First-principles data

* KNaC2 (Pnma), (010) surface, 13.6 Å film: r2SCAN+D3(BJ)-ATM electron affinity (EA) 0.79 eV
* Ga2Au5Ge2 (C2/m, #12): r2SCAN+SOC average DOS within approximately ±0.2 eV of the Fermi level 0.361 states/eV per atom
* Mn4VHf (F-43m, #216), neutral Hf vacancy (Vac_Hf), 24-atom simulation cell: GGA-PBEsol average DOS within approximately ±0.4 eV of the Fermi level 1.358 states/eV per atom, total spin magnetic moment of the cell 0.000 μB, largest local magnetic moment (spin contribution) 0.000 μB
* BiPbO2Cl (110) surface (Cmcm, #63), 10.2 Å slab: HSE ionization potential 5.94 eV
* GaIn7Se4S4 (P3m1, #156), Sb-for-S substitution (Sb_S) (site 2 of 4), 1 of 12 replaced: SG4 (remark: doubtful: it includes the strain energy of another functional's geometry) substitutional energy 2.18 eV
* HfNH (F-43m, #216): GGA-PBEsol mean atomic volume 9.9 A^3/atom
* Ta2LuYO8 (C2, #5): SevenNet-l3i5 (machine-learned potential) K0 151 GPa
* CaCdPb (P-62m): PET-OMat-S (machine-learned potential) formation enthalpy -0.40 eV per atom
* Sc6N5 (C2/m, #12): GGA-PBEsol formation enthalpy -1.93 eV per atom
* GaNa3H6 (Fm-3m, #225): r²SCAN directionally averaged hole effective mass (harmonic mean) 0.851 m₀
* Zn8AuMg3 (Cm, #8), neutral antisite Au on the Zn sublattice (Au_Zn) (site 3 of 4), 36-atom simulation cell: r2SCAN-L average DOS within approximately ±0.4 eV of the Fermi level 0.237 states/eV per atom
* TaHfSe2Te2 (C2/m, #12): rVV10 mean atomic volume 26.9 A^3/atom
* ZnTi3N (P63/mmc, #194): HSE average DOS within approximately ±0.4 eV of the Fermi level 0.283 states/eV per atom
* ZnCu6Au5 (001) surface (Immm, #71), 11.8 Å slab: GGA-PBEsol surface energy 1.38 J/m2
* Ge2Bi2Se5 (Cm): optB86b-vdW electron effective mass 0.16 m₀
* KNCO (R3m, #160), Si-for-N substitution (Si_N), 1 of 16 replaced: PET-OMat-S (machine-learned potential) substitutional energy 4.20 eV
* ZnCaSbH (11-20) surface (R-3m, #166), 8.6 Å slab: HSE calculated bandgap energy 1.89 eV
* Ti3PdAl2 (Cmmm), (100) surface, 9.5 Å film: DFT-LDA calculated bandgap energy 0.00 eV
* ZrNi2Ge2 (100) surface (I4/mmm, #139), 5.7 Å slab: HSE12s work function 4.43 eV
* Y7FeI12 (R-3), Ti substituting for Y (6-fold site), 1 in 14: r²SCAN total spin magnetic moment of the cell 1 μB, largest local magnetic moment (spin contribution) 1.936 μB
* Hf15B3CN11 (Cm, #8): r²SCAN cell length a 10.29 angstrom, b-axis lattice constant 13.72 angstrom, lattice parameter c 7.272 angstrom
* CrFrN2 (Fd-3m, #227), Mo-for-Cr substitution (Mo_Cr), 1 of 8 replaced: r2SCAN+rVV10 average DOS within approximately ±0.4 eV of the Fermi level 0.404 states/eV per atom
* FeTa (Pm-3m, #221), vanadium-for-Ta substitution, 1 of 16 replaced: PET-OMat-S (machine-learned potential) substitutional energy 0.26 eV
* Ti4BTe2 (I4/m, #87), neutral interstitial B (B_i), 28-atom simulation cell: mBEEF average DOS within approximately ±0.4 eV of the Fermi level 0.666 states/eV per atom
* Pd2MgCa2 (010) surface (Immm, #71), 11.7 Å slab: r2SCAN+rVV10 calculated bandgap energy 0.00 eV
* In2Te, slab model of the (100) surface, ca. 9 Å thick, outermost indium exchanged for thallium: GGA-PBEsol work function 3.62 eV
* Cu2CdGeS3Te (Cm), Mn substituting for Cu, 1 in 8: DFT-LDA (remark: doubtful: the moment doesn't fit the electron count, so bands are partly filled on this k-mesh) total spin magnetic moment of the cell 4.211 μB, largest local magnetic moment (spin contribution) 3.983 μB
* SiSSe (P21/c), sheet, 1 layer: HISS calculated lowest direct bandgap 4.527 eV
* Al6P2AsSb3 (P3m1, #156), Se-for-Sb substitution (Se_Sb) (site 1 of 3), 1 of 12 replaced: r²SCAN cell length a 4.125 angstrom, lattice parameter c 20.34 angstrom, mean distance between the dopant and its 4 nearest neighbours 2.586 angstrom, change in average atomic volume -0.923 %
* Ag3AuBa3 (001) surface (C2/m, #12), 15.9 Å slab: r²SCAN average DOS within approximately ±0.2 eV of the Fermi level 0.577 states/eV per atom
* Rh9La3P2 (P-3m1, #164), neutral P vacancy (V_P), 28-atom simulation cell: r2SCAN+SOC average DOS within approximately ±0.4 eV of the Fermi level 0.802 states/eV per atom
* SnMnNa2Br6 (R3, #146): r²SCAN cell length a 7.258 angstrom, lattice parameter c 19.63 angstrom